Computed values

Calculations on Pb8SnSi3 in P3m1 with HSE06 yield a computed energy band gap of 0.00 eV.